DFT results

[LAK on r2SCAN geometries] P-4m2 phase of Si3Ge with lead substituted for 2.08% of its silicon atoms (7.5×10²⁰ dopants per cm³), long-range-ordered alloy, q = 0 dopant with periodic images, nearest neighbors 2 Si and 2 Ge, r2SCAN lattice of the undoped host, site point group mm2, no SOC (remark: not checked against measurements; another form is close in energy, and other methods may prefer it): shift of the valence band edge on doping (aligned at the host's cores) = 0.063 eV, spectral weight kept by the valence band edge = 95 %, share of the valence band edge on Pb = 4.2 %, shift of the conduction band edge on doping (aligned at the host's cores) = 0.005 eV, spectral weight kept by the conduction band edge = 97 %, share of the conduction band edge on Pb = 1.1 %
[RPBE//r2SCAN+rVV10] hydroxylated wurtzite ZnO(0001), with 5.6 bridging OH per nm², reaction O-H* + Zn(iPr)2 → O-Zn(iPr)* + C3H8 (first ligand exchange), 1.08 nm² cell (remark: not checked against measurements; the polar slab has an unscreened field): adsorption energy before reaction (negative if bound) = 0.54 eV, reaction energy (from the separated reactants to the separated products) = -0.81 eV, reaction energy (from the separated reactants to the adsorbed products, before desorption) = -0.54 eV, desorption energy of the gaseous product = -0.27 eV
[DD-r2SCAN + one-dimensional multiphonon theory with HSE06 coupling] cubic Sc2O3 [#206], V(Sc) defect, at the Sc site with 6 O neighbors (average distance 2.12 Å), spin moment 1 μB in the +2 charge state and 0 μB in the +1 charge state (remark: the same atoms are lower as another defect; the spin is unsure; may be a broken-symmetry spin state; such values missed their lab check badly, and real capture can be far faster): direct multiphonon capture cross-section at 300 K (hole capture at charge +1) = 1.7e-17 cm²
[HSE06] AlGa3P4 [#215], H(P) defect, alloy with an ordered atomic arrangement: highest stable charge = 2 e, lowest stable charge = -2 e
[transition-state theory on RPBE//r2SCAN+rVV10] α-cristobalite SiO2(101) with 4.9 single silanols per nm², reaction O-GeH3* + O3 → O-GeH2(OOOH)* (oxidant's insertion; following O-H* + Ge2H6 → O-GeH3* + GeH4; the grafted Ge is bonded to one O of the surface; GeH3 = germyl), 1.63 nm² cell (remark: not checked against measurements; one determinant describes ozone poorly): log10 of the rate of crossing the barrier in s⁻¹ (from the gas at 1 Torr, per free site, 100 °C) = -3.1, log10 of the rate of crossing the barrier in s⁻¹ (from the gas at 1 Torr, per free site, 200 °C) = -2.1, log10 of the rate of crossing the barrier in s⁻¹ (from the gas at 1 Torr, per free site, 300 °C) = -1.5, log10 of the rate of crossing the barrier in s⁻¹ (from the gas at 1 Torr, per free site, 400 °C) = -1.0
[ωB97X-D3(BJ)] reactant complex of the gas-phase ligand exchange Al(CH3)2Cl + Si(CH3)3(N(CH3)2) → Al(N(CH3)2)(CH3)2 + SiCl(CH3)3, spin singlet: Si-Cl distance (bond that the reaction forms) = 3.60 Å, Si-Cl Mayer bond order (bond that the reaction forms) = 0.04
[r2SCAN+rVV10] polar o-phase (Pca21) Hf0.5Zr0.5O2 (011) film with 8 layers of metal ions and vacuum on both sides, alternating hafnium and zirconium planes, polar along c, oxygen atoms added in peroxide form, 3 for every 37 Å² of each face (remark: not checked against measurements): mean bond length in cation layer 7 (counted from the polarization's positive face) = 2.128 Å, mean bond length in cation layer 8 (counted from the polarization's positive face) = 2.155 Å
[rev-vdW-DF2//r2SCAN+rVV10] EtSH adsorbed on GaN(10-10), with one NH2 on each top Ga and one H on each top N, undissociated, 1.01 molecules/nm² (remark: not checked against measurements): adsorption energy (negative if bound) = -0.44 eV
[r2SCAN ΔSCF on r2SCAN+rVV10 geometries] Mo(110) (clean surface), surface Mo atom (bonded to 10 Mo, and to Ta of the adsorbate; level with the adsorbate-free surface's top heavy atom) beside intact adsorbed Ta(NtBu)(NEt2)3, coverage 0.65 × 10¹⁴ cm⁻² (remark: its lab check passed, but had no case like this): core-level Mo 3d5/2 binding energy (from the Fermi level, calibrated to one measured line) = 227.56 eV, core-level Mo 3d5/2 binding-energy shift (relative to the substrate's own line) = -0.34 eV, initial-state part of the Mo 3d5/2 shift (relative to the substrate's own line) = -0.35 eV, final-state (screening) part of the Mo 3d5/2 shift (relative to the substrate's own line) = 0.01 eV
[HSE06 on r2SCAN geometries] amorphous In-Ga-O with In:Ga = 2:1, In atom (with a share of the trapped electrons; neighbours O at 2.18, 2.22, 2.37, 2.38 and 2.52 Å; nearest metal Ga at 2.72 Å; 3.42 Å from the defect) at an O vacancy holding one H (charge -1; as H on metal; the missing O was bonded to 2 In and 1 Ga; nearest metals Ga at 1.9 Å, In at 2.1 Å, In at 2.3 Å, In at 3.2 Å and Ga at 3.3 Å) (remark: such values missed their lab check, which had only other elements; a learned potential made the glass; metals trap two of the electrons, and in HSE06 such forms are almost never as stable as charge +1): quadrupole coupling C_Q of ¹¹⁵In = -304 MHz, field-gradient asymmetry η = 0.61
[HSE06] monoclinic HfO2 [#14], Se(O) defect, charge +3, spin 1/2, on the O site with 3 Hf at a mean 2.08 Å, about C1 symmetry, nucleus: O with 3 Hf at 2.07 to 2.16 Å, 2.53 Å from the atom with the most spin (remark: this charge is never the stable one): net p spin on the atom (in its PAW sphere) = 0.093 electrons
[HSE06 ΔSCF on r2SCAN geometries] amorphous Ga-Zn oxide (Ga:Zn = 1:2), O atom (neighbours Ga at 1.84 Å (which has 4 O), Zn at 1.91 Å (3 O), Zn at 1.92 Å (4 O); 3.41 Å from the defect) at an O vacancy (charge +2; the missing O was bonded to 1 Ga and 3 Zn; nearest metals Zn at 2.3 Å, Zn at 2.8 Å, Zn at 3.3 Å, Zn at 3.3 Å and Zn at 3.6 Å) (remark: not checked against measurements; a learned potential made the glass; includes a lasting rearrangement of the glass; without the cell's charged background, about 0.2 eV higher per unit of positive charge): core-level O 1s binding-energy shift (relative to its element's mean in the defect-free film) = 0.31 eV
[r2SCAN ΔSCF] sphalerite (ZnS), V(Zn)–H(i) complex, charge -1, atom: Zn with 4 S at 2.27 to 2.38 Å, 3.7 Å from the defect (remark: such values missed their lab check, which had only other elements): core-level Zn 2p binding-energy shift (relative to the perfect crystal) = -0.58 eV, initial-state part of the Zn 2p shift (relative to the perfect crystal) = -0.59 eV, final-state (screening) part of the Zn 2p shift (relative to the perfect crystal) = 0.01 eV
[ωB97M-V/C-PCM//B3LYP-D4] reaction of Si(CH3)(OH)2–NHSiH3 (model compound for SiCN) with H3PO4 and the H3O⁺ ion that cleaves the Si–N linkage in water, 3 extra explicit H2O, [preassociated etchant] = 1 M, associative mechanism (remark: this method missed its lab check): Gibbs energy of the reactant complex relative to the separated reactants (25 °C) = 11.2 kJ/mol, Gibbs energy of the first transition state relative to the separated reactants (Si-O forms, 25 °C) = 48.3 kJ/mol, Gibbs energy of the intermediate relative to the separated reactants (adduct, 25 °C) = 13.2 kJ/mol, Gibbs energy of the product complex relative to the separated reactants (25 °C) = -51.8 kJ/mol
[collision-limit rate theory on r2SCAN-D4//ωB97X-D3(BJ)] gas-phase insertion pathway from Nb(CH3)3Cl2 + SiCl2 to Nb(SiCl3)(CH3)3Cl (remark: the same calculation in ωB97M-V missed its lab check on rates; no saddle was found, and the real rate may be far lower; may be far slower at low pressure): log10 of an upper bound on the rate constant in cm³ molecule⁻¹ s⁻¹ (100 °C, high-pressure limit) = -9.6, log10 of an upper bound on the rate constant in cm³ molecule⁻¹ s⁻¹ (200 °C, high-pressure limit) = -9.5, log10 of an upper bound on the rate constant in cm³ molecule⁻¹ s⁻¹ (300 °C, high-pressure limit) = -9.5, log10 of an upper bound on the rate constant in cm³ molecule⁻¹ s⁻¹ (400 °C, high-pressure limit) = -9.4
[rev-vdW-DF2] interstitial chlorine just below the copper (100) surface, Cl: 1.7 at./nm², strongest-binding site 2.15–4.3 Å deep (remark: this method missed its lab check on pure metals; metastable, as a structure with a displaced host atom lies over 1 eV lower): absorption energy (Cl taken from gaseous HCl minus ½ H2, negative if exothermic) = 4.34 eV, energy relative to Cl on the surface = 5.63 eV
[HSE06 (partly with r2SCAN force constants) + T-matrix and Boltzmann transport] zinc-blende SiC, Co(i) defect, charge state -1, free-carrier scattering neglected (remark: the same calculation in r2SCAN missed its lab check on dopants that give free carriers; the defect's scattering is probably a little low; may not be converged in the phonon mesh): lattice thermal conductivity at 300 K (1e17 defects/cm³) = 539 W/(m K), lattice thermal conductivity at 300 K (1e18 defects/cm³) = 518 W/(m K), lattice thermal conductivity at 300 K (1e19 defects/cm³) = 421 W/(m K), lattice thermal conductivity at 300 K (1e20 defects/cm³) = 239 W/(m K), lattice thermal conductivity at 300 K (1e21 defects/cm³) = 93.8 W/(m K)
[LDA + Kubo-Greenwood on PBEsol geometries] HfN [#225], ruthenium atoms randomly occupying hafnium lattice sites, mean over directions with stationary atoms, defect-to-lattice-site ratio 12.0:100, or 24% of the hafnium positions (remark: the true value may be far higher, owing to localization; not fully relaxed): residual resistivity = 446 μΩ cm, residual resistivity per defect concentration = 37 μΩ cm per % of sites
[r2SCAN] wurtzite AlN [P63mc], Hf on Al's site next to interstitial N, charge +1, C1 but nearly Cs symmetry, local vibrational mode: the only one, mainly a stretch of N-N (remark: the structure changed as it relaxed): isotope shift of the harmonic wavenumber (¹⁵N in place of ¹⁴N at the defect's N) = -20.2 cm-1, isotope shift of the harmonic wavenumber (¹⁵N in place of ¹⁴N at an N 1.36 Å from the defect's N) = -21.9 cm-1
[PBEsol on rescaled r2SCAN geometries] Al3Pd2 [#164], substrate-free layer, 0.44 nm thick, parallel to the (10-10) plane, 4 atomic planes, both outermost planes Al, [1-210] transport at 300 K (remark: not checked against measurements; very sensitive to the Fermi level): ballistic conductance per width (Fermi level shifted by -0.2 eV) = 2.27 G₀/nm, ballistic conductance per width (Fermi level shifted by -0.1 eV) = 1.35 G₀/nm, ballistic conductance per width (Fermi level shifted by +0.1 eV) = 4.59 G₀/nm, ballistic conductance per width (Fermi level shifted by +0.2 eV) = 4.73 G₀/nm
[r2SCAN] BeSe [#216], shear plane (111), shear direction [1-10], remaining stresses zero (remark: on a coarse k-mesh that may miss the band edges): band gap (at r2SCAN's highest stress) = 1.18 eV
[HSE06] H_O (one H on an O site) in amorphous In-W-Zn oxide with In:W:Zn = 3:1:2, EF = EC, with ½O2 and ½H2 as reference states (remark: a learned potential made the glass; not checked against measurements; single trapped electrons weren't searched, and may be lower in hybrids): standard deviation over sites of the formation energy (charge +1) = 0.27 eV
[optB86b-vdW on r2SCAN geometries] Al3Nb [#139], Ge(Nb) defect, rich limits from the elemental reference phases or the onset of spontaneous vacancy formation, neglecting secondary compound phases (remark: not checked against measurements): solution energy (Nb-rich, Ge from bulk Ge) = 3.75 eV, solution energy (Al-rich, Ge from bulk Ge) = 2.07 eV
[RPBE//rev-vdW-DF2] HCOOH adsorbate on Ir(111) with a preadsorbed Me-amd density of 2.5 nm⁻², 1.61 nm² cell, Me-amd: N,N'-dimethylacetamidinate (remark: the same calculation in rev-vdW-DF2 missed its lab check on clean surfaces; the clean surface's cell may differ in width; it binds differently on the clean surface): change in adsorption energy from the clean surface (positive if weaker) = -0.29 eV
[r2SCAN ΔSCF] ZnGaInO4 [#10], Sb(Ga) defect, Ga and Zn ordered in rows, charge 0, atom: O with 2 Ga at 1.84 to 2.39 Å and 2 Zn at 1.94 to 1.96 Å, 4.1 Å from the defect (remark: such values missed their lab check): core-level O 1s binding-energy shift (relative to the same site in the perfect crystal) = -0.42 eV, core-level O 1s binding-energy shift (relative to the mean over O's sites in the perfect crystal) = -0.34 eV, initial-state part of the O 1s shift (relative to the same site in the perfect crystal) = -0.44 eV, final-state (screening) part of the O 1s shift (relative to the same site in the perfect crystal) = 0.02 eV
[r2SCAN with half a core hole] amorphous In-Ga-Zn oxide (In:Ga:Zn = 1:4:1), O atom (neighbours Ga at 1.88 Å (which has 5 O), Ga at 1.91 Å (6 O), Ga at 2.02 Å (5 O)), defect-free, quenched sample 1, 1 eV broadening, energy scale calibrated to ZnO's measured peak (remark: such values missed their lab check; a learned potential made the glass): onset of the O K-edge absorption (where the cross-section reaches 0.25 Mb) = 532.43 eV, centroid of the O K-edge absorption (over 528 to 548 eV) = 539.51 eV, peak energy of the O K-edge absorption (1st of 2 peaks) = 534.4 eV, peak energy of the O K-edge absorption (2nd of 2 peaks) = 542.2 eV
[r2SCAN molecular dynamics] Cl/Si0.5Ge0.5(100)-(2×1) at a coverage of 1 Cl per dimer atom, recoil ejection of SiCl from the surface, SiCl given a 8.721 eV kick as a whole normal to and out of the surface, 2 Si-Si and 1 Si-Ge bonds to the surface, Si lying 2.10 Å below the top atom, 1.22 nm² lateral cell, 0 K, one MD run: magnetic moment within the SiCl's atomic spheres (at 120.33 fs) = 0.17 μB, magnetic moment within the SiCl's atomic spheres (at 151.7 fs) = 0.18 μB
[r2SCAN] H interstitial in amorphous Al-Sn-Zn-O (Al:Sn:Zn = 1:2:4), EF − E_CBM = 0, Δμ = 0 with respect to ½H2 (remark: a learned potential made the glass; not checked against measurements; some of its traps are shallow in r2SCAN, and may ionise in a larger cell): standard deviation over sites of the formation energy (charge -1) = 0.36 eV
[TASK] V_O near the a-ZrO2/a-SiO2 interface, in the amorphous ZrO2, 0.3 Å away from interface 1 (remark: one site in one model; shallow levels aren't counted; a lower structure may be missing): stable charge with the Fermi level at the VBM of amorphous ZrO2 = 2 e, stable charge with the Fermi level at the CBM of amorphous ZrO2 = 0.00 e
[HSE06] polar Pca2₁ Hf0.5Zr0.5O2 with cation-site Al and anion-site F fractions of 6.25% and 3.12% respectively, zero stress, single Hf15Zr15Al2O62F2 SQS, single domain, axis 1 ∥ long axis, axis 3 ∥ P (fluorite reference) (remark: not checked against measurements): piezoelectric constant d33 = -1.6 pm/V, piezoelectric constant d31 = -7.6 pm/V, piezoelectric constant d32 = -1.5 pm/V, piezoelectric constant d15 = -7.6 pm/V, piezoelectric constant d24 = 5.2 pm/V, piezoelectric constant d33,f of a clamped film (along c) = -3.65 pm/V
[rev-vdW-DF2] clean Si(001)-2×1, band of the Si-Si stretch of SiH bonded to two Cl and Si (mixed with the symmetric Si-Cl stretch of Cl bonded to Si; motion of the slab's own bonds; one mode per cell) at the reacting site after the step SiH2Cl2(g) → SiHCl2* + H* (at the two atoms of one dimer (bare Si and bare Si)), 2.4 nm² cell (remark: not checked against measurements; the product may have lower forms): infrared intensity (per cell, field normal to the surface) = 7.2 km/mol
[ωB97M-V//r2SCAN+rVV10] InSb(110) surface without adsorbates, reaction PH3(g) → PH2* + H* (dissociative adsorption; PH2 goes to the In atom and H to the Sb atom) at two bonded surface atoms (bare In and bare Sb), in-plane supercell area 1.80 nm² (remark: r2SCAN+rVV10 missed its lab check on barriers): activation barrier (from the adsorbed state) = 1.77 eV, transition-state energy (relative to the separated reactants) = 1.11 eV, reverse barrier = 1.38 eV